Calculated properties

formula  space group  functional  result
monoclinic Li₂CaOsO₆  P2₁/c, No. 14  r2SCAN shifted to the HSE06 gap  calculated excess of the optical onset over the energy gap 0.31 eV; E_onset (direct absorption, α = 10/μm) 2.44 eV; α_dir(589 nm) 0.00 per μm; ideal solar cell efficiency for a 0.5 μm thick absorber with direct absorption only 13.8 %
rhombohedral Sc₄Pd₂AgZn  R3̄m, No. 166  r²SCAN  optical reflectivity R at 450 nm 27 %; optical reflectivity R at 550 nm 32 %; optical reflectivity R at 633 nm 48 %; optical reflectivity R at 650 nm 52 %
CsTl2AcBr6  R3  r2SCAN+rVV10  cell volume per atom 42 A^3/atom
monoclinic SrFe₂(PO₄)₂·2H₂O  C2/m, No. 12  r2SCAN+U  electron effective mass mn* (density of states) 10 m_e; electron effective density of states (Nc) at 300 K 7.9e+20 cm^-3; energy of the next same-spin conduction band above the lowest conduction band 0.00 eV; effective mass (holes) 41 m_e; m*_DOS,h 18 m_e; NV (300 K) 2e+21 cm^-3
Cu2FeAsO6  P1  r2SCAN+U  shortest As–O bond length 1.80 Å; shortest Cu–O bond length 1.92 Å; shortest Fe–O bond length 1.93 Å
Ca2InS4  P-1  r²SCAN  electron effective mass along a direction 5° from [011] 0.86 m_e; electron eff. mass (3° off the (100) normal) 1.3 m_e; electron effective mass along a direction 15° from [011̄] 4.9 m_e
orthorhombic BaAg₅Ga₇  Imm2, No. 44  r²SCAN  Ba 5p electron count per atom (filled states) 5.9; mean energy of the filled barium 5p states measured from the Fermi level -13.62 eV; Ag 4d electron count per atom (filled states) 9.8; mean energy of the filled silver 4d states measured from the Fermi level -5.38 eV; Ga 4s electron count per atom (filled states) 1.3; mean energy of the filled gallium 4s states measured from the Fermi level -6.01 eV
C12H7CuN6O2  P21  r2SCAN+rVV10  magnetic moment per atom 0.0 μ_B/atom
orthorhombic TbPt₂Si  Pnma, No. 62  r²SCAN  ρλ figure of merit along the worst transport axis 35.0 ×10⁻¹⁶ Ω m²
monoclinic CsNa₂Te₂  P2₁/m, No. 11  r2SCAN+rVV10  color coordinate L* 47; CIELAB a* (+ red, − green) -2; b* value -9; C* 9
trigonal Ba₃Cu₂Zn₂Sb₄  P3̄m1, No. 164  r2SCAN+rVV10  absorption cross section per particle volume (C_abs/V) for a small sphere immersed in water, 400 to 700 nm 12 μm²/μm³; absorption cross section per particle volume (C_abs/V) for a small sphere immersed in water, 700 to 1350 nm 1.0 μm²/μm³
orthorhombic CaCu₂P₄  Fddd, No. 70  r²SCAN  cell volume per atom 17 A^3/atom
NaLi2InBr6  R3  r2SCAN+rVV10  sodium electric field gradient (Vzz) 0.096 ×10²¹ V/m²; EFG asymmetry (Na) 0.00; abs(CQ) for Na 0.240 MHz; position of the highest-frequency peak in the sodium NQR spectrum 0.120 MHz; indium electric field gradient (Vzz) 0.041 ×10²¹ V/m²; EFG asymmetry (In) 0.00
rhombohedral thallium(III) iodate  R3̄, No. 148  r2SCAN+rVV10  average Bader volume per Tl atom 15.3 Å^3; average Bader volume per I atom 16.4 Å^3; average Bader volume per O atom 14.5 Å^3
Au4Si  Im-3m  r²SCAN  Au 5d partial density of states at the Fermi level per eV per Au atom 0.045; Si 3p partial density of states at the Fermi level per eV per Si atom 0.098
Cu4Au  C2/m  r²SCAN  ρλ figure of merit along the worst transport axis 10.3 ×10⁻¹⁶ Ω m²
Na4Mn2(P2O7)F6  P2/c  r2SCAN+U  Weiss temperature -8.5 K
ZrTiCr4  F-43m  r²SCAN  color coordinate L* 81; CIELAB a* (+ red, − green) 2; b* value 2; C* 3
orthorhombic Er₂HfS₅  Pnma, No. 62  r²SCAN  electron effective mass 0.74 m_e
monoclinic C₃H₁₈ClLaNO₁₃P₃  Cc, No. 9  HSE06  calculated energy band gap 7.4 eV
hexagonal BaCu₂Au₃  P6/mmm, No. 191  r²SCAN  D(EF) 0.44 per eV per atom
monoclinic Cd₂Zn₂Te₃Se  C2, No. 5  r2SCAN+rVV10  G 19.1 GPa; elastic modulus 50.8 GPa; Poisson's ratio ν 0.33; mass density 5.73 g/cm3; bulk modulus −V(∂P/∂V) 50.1 GPa; Ranganathan–Ostoja-Starzewski anisotropy index 0.88
orthorhombic Hg₂CdTe₂S  Cmc2₁, No. 36  r2SCAN+rVV10 shifted to the HSE06 gap  calculated excess of the optical onset over the energy gap 0.06 eV; E_onset (direct absorption, α = 10/μm) 2.27 eV; α_dir(589 nm) 8.8 per μm; ideal solar cell efficiency for a 0.5 μm thick absorber with direct absorption only 20.8 %
La2Ga3Al5  Ibam  r²SCAN  unscreened Drude plasma energy 4.26 eV; lowest bare plasma energy over all polarisations 3.96 eV; energy of the lowest-lying plasmon 13.58 eV; localized surface plasmon resonance quality factor −ε1/ε2 at 633 nm 0.16; solar absorptance at zero transmittance 35 %; visible light transmission (VLT) through a 10 nm film 17 %